DFT results

Task: estimate the r2SCAN result for Ti3IrCu2Al3 (space group P-62m) (at 12 GPa).
Answer: computed electronic band gap 0.0 eV

Task: estimate the r2SCAN result for SnSi4O9 (space group C2) (at 3 GPa).
Answer: average volume per atom 11 Å³/atom

Q: What does LDA give for Ti5Co6Cu (space group Immm)?
A: The average DOS within approximately ±0.4 eV of the Fermi level is 0.932 states/eV per atom.

Task: estimate the r2SCAN result for Ru4Ni5 intermetallic (space group I4/mmm, No. 139) (lattice fixed to that of Ru4Ir5).
Answer: net spin moment 0.6 μB per atom